{"compound": "amorphous InGaZnO4 of low density (5.24 g/cm³)", "system": "Zn atom (bonded to 4 O at 1.92 to 2.14 Å), defect-free, quenched sample 2", "method": "HSE06 on r2SCAN geometries", "remark": "such values missed their lab check; a learned potential made the glass; the sign means little, as η is near 1", "quadrupole coupling C_Q of ⁶⁷Zn [MHz]": -24.9}
{"compound": "a-HfO2 with a surface OH coverage of 6.7 per nm²", "system": "bis(ethylcyclopentadienyl)ruthenium adsorbed on a full inhibitor layer of aniline (bound by aniline + OH* → C6H6N* + H2O; 4.2 per nm²), less one molecule per cell,, 1.19 nm² supercell", "method": "transition-state theory on r2SCAN+rVV10", "remark": "not checked against measurements; one patch of a glass that a learned potential made; with estimated vibrations", "Arrhenius activation energy of molecular desorption (250 °C) [eV]": 0.68, "log10 of the prefactor of molecular desorption in s⁻¹ (250 °C)": 18.2, "log10 of the rate constant of molecular desorption in s⁻¹ (150 °C)": 10.1, "log10 of the rate constant of molecular desorption in s⁻¹ (250 °C)": 11.7, "log10 of the rate constant of molecular desorption in s⁻¹ (350 °C)": 12.7}
{"compound": "*TaNF2 + *H → *TaNF + *HF step over N-terminated ε-phase TaN(10-11)", "method": "rev-vdW-DF2", "remark": "the saddle is only one stage's, and another may be higher; freeing the products takes more than this barrier; DFT didn't follow the whole path; a reactant or product has no intact minimum", "Ta-F distance in the transition state (breaking bond) [Å]": 3.23, "F-H distance in the transition state (forming bond) [Å]": 0.96, "magnitude of the transition state's imaginary frequency (rigid slab) [cm-1]": 69, "net Bader charge on the adsorbate in the transition state [e]": -0.37, "zero-point correction to the forward barrier [eV]": 0.00}
{"compound": "Ag(111) + 3.5 F nm⁻² (terrace)", "system": "etch step *AgF + *F → AgF2(g) (the Ag is an adatom, and takes F from the terrace), 1.15 nm² surface cell", "method": "transition-state theory on r2SCAN+rVV10", "remark": "not checked against measurements; a lower path may exist; the products lie above the transition state", "log10 of the rate constant of crossing the barrier in s⁻¹ (25 °C)": 10.8, "log10 of the rate constant of crossing the barrier in s⁻¹ (250 °C)": 11.5, "log10 of the rate constant of crossing the barrier in s⁻¹ (600 °C)": 12.0}
{"compound": "amorphous 10:1:1 indium-gallium-zinc oxide", "system": "In atom (bonded to 6 O; 2.56 Å from the defect) at an O vacancy holding two H (charge +2; as one H on metal and a hydroxyl; the missing O was bonded to 2 In, 1 Ga and 1 Zn; nearest metals In at 2.1 Å, Zn at 2.2 Å, In at 2.2 Å, Ga at 2.4 Å and Ga at 3.7 Å)", "method": "r²SCAN", "remark": "such values missed their lab check, which had only other elements; a learned potential made the glass", "quadrupole coupling C_Q of ¹¹⁵In [MHz]": 231, "field-gradient asymmetry η": 0.38}
{"compound": "wurtzite AlN", "space_group": "P63mc", "system": "interstitial H next to interstitial N, charge -1, spin 1/2, about Cs symmetry, nucleus: N with 4 Al at 1.82 to 2.00 Å, 2.34 Å from the atom with the most spin", "method": "DD-PBE0 on HSE06 geometries", "remark": "this charge is never the stable one", "isotropic ¹⁴N hyperfine coupling a [MHz]": 27.9, "axial ¹⁴N hyperfine coupling b (A∥ = a + 2b) [MHz]": 5.92, "quadrupole coupling eQVzz/h of ¹⁴N [MHz]": 0.64, "net spin on the atom (in its Voronoi cell) [electrons]": 0.114}
{"compound": "NMe3 adsorbed on amorphous SiO2 with 4.1 Si-CH3 per nm²", "system": "intact molecule, surface coverage 0.69 nm^-2", "method": "rev-vdW-DF2//r2SCAN+rVV10", "remark": "not checked against measurements; one small patch, and a learned potential made the glass", "adsorption energy (negative if bound) [eV]": -0.49}
{"compound": "bare Mo(110) surface", "system": "C atom (in C8H10O2Ru; bonded to 3 C and Ru; one of 2 alike) of reacted tricarbonyl(2,3-dimethylbutadiene)ruthenium (split into C8H10O2Ru (on Mo) and CO (on Mo)), coverage 0.89 × 10¹⁴ cm⁻²", "method": "RPBE ΔSCF on r2SCAN+rVV10 geometries", "remark": "not checked against measurements; other products may be lower; a charge-transfer final state, so the main line may lie higher", "core-level C 1s binding-energy shift (relative to C bonded to 3 C and Ru in gaseous Ru(dmbd)(CO)3, after adding the adsorbate-free surface's work function) [eV]": -1.72}
{"compound": "c-Si", "system": "Mn interstitial, charge +1, spin 2, about C3v symmetry, nucleus: Si with 4 Si at 2.35 to 2.36 Å, 4.75 Å from the atom with the most spin", "method": "r2SCAN on HSE06 geometries", "net spin on the atom (in its Voronoi cell) [electrons]": 0.004}
{"compound": "gas-phase dissociative ionization e⁻ + Ru(allyl)I(CO)2 → Ru(allyl)I(CO)⁺ + CO + 2 e⁻", "method": "ωB97M-V//ωB97X-D3(BJ)", "remark": "not checked against measurements", "thermochemical threshold energy at 0 K [eV]": 9.24}
{"compound": "an O vacancy near the interface of HfO2/SiO2 on Si(110)", "system": "1.0 Å into the amorphous SiO2 from interface 2, the first interface of SiO2 with HfO2, at a site bonded to 2 Hf + 1 Si, Fermi level at the VBM of Si, against O2 molecules", "method": "HSE06", "remark": "one site in one model; includes a wider rearrangement of the stack; not checked against measurements", "formation energy (charge +2) [eV]": 5.36}
{"compound": "amorphous 1:3:2 indium-gallium-zinc oxide", "system": "Ga atom (neighbours O at 1.86, 1.87, 1.92 and 1.96 Å; nearest metal Ga at 2.87 Å; 2.26 Å from the defect) at an O vacancy (charge +2; the missing O was bonded to 1 In and 2 Ga; nearest metals Ga at 2.3 Å, In at 2.3 Å, Ga at 2.8 Å, Ga at 3.2 Å and Ga at 3.2 Å)", "method": "HSE06 ΔSCF on r2SCAN geometries", "remark": "not checked against measurements; a learned potential made the glass; without the cell's charged background, about 0.2 eV higher per unit of positive charge", "core-level Ga 2p binding-energy shift (relative to its element's mean in the defect-free film) [eV]": 0.93}
{"compound": "InAs (F-43m) with S on 1.56% of the As sites (2.8×10²⁰ cm⁻³)", "system": "periodic array of neutral dopants, at the undoped r2SCAN+rVV10 lattice, no spin-orbit coupling", "method": "TASK on r2SCAN geometries", "remark": "the same calculation in HSE06 missed its lab check", "theoretical change in the band gap (undoped host with as many electrons in jellium) [eV]": -0.011}
{"compound": "the reaction CCCH2CHO* → CH2CHO* + C2* on W(110)", "method": "rev-vdW-DF2", "remark": "not checked against measurements", "reaction energy (each species adsorbed separately) [eV]": -0.40}
{"compound": "cubic diamond (C)", "system": "N at a substitutional site complexed with Si at a substitutional site, most stable geometry for each charge state", "method": "HSE06", "change in formation energy at a hydrostatic volume change of -1.5% (charge +1, Fermi level at the valence band top) [meV]": 367, "change in formation energy at a hydrostatic volume change of +1.5% (charge +1, Fermi level at the valence band top) [meV]": -358, "change in formation energy at -2% biaxial strain in the (001) plane in the most favourable orientation (charge +1, Fermi level at the valence band top) [meV]": 1001, "change in formation energy at +2% biaxial strain in the (001) plane in the most favourable orientation (charge +1, Fermi level at the valence band top) [meV]": -590, "change in formation energy at -1% strain under uniaxial stress along [110] in the most favourable orientation (charge +1, Fermi level at the valence band top) [meV]": 252, "change in formation energy at +1% strain under uniaxial stress along [110] in the most favourable orientation (charge +1, Fermi level at the valence band top) [meV]": -158}
{"compound": "tetragonal GeO2", "system": "Sn incorporated on the Ge sublattice, neutral defects, 1 × 10²⁰ cm⁻³, 300 K, RTA", "method": "r2SCAN + T-matrix and Boltzmann transport", "remark": "this method missed its lab check", "phonon frequency (below which 50% of the heat is carried) [THz]": 3.9, "phonon mean free path (below which 50% of the heat is carried) [nm]": 71}